| crystal | space group | functional | remark | result |
|---|---|---|---|---|
| RuPC | Pmm2 | revTPSS | - | density of states within about 0.2 eV of the Fermi energy 0.440 states/eV per atom |
| ErCoAuB2 | I-4m2 | MACE-MPA-0 (machine-learned potential) | without LO-TO splitting | highest Γ-point phonon frequency 454 1/cm |
| LiNa2CuSe2 | P-6m2 | LDA | - | calculated minimum vertical band gap 0.206 eV |
| SrMn2Sb2O7 | R32 | PBE+U | - | a-axis length 5.639 Å; lattice constant c 23.86 Å |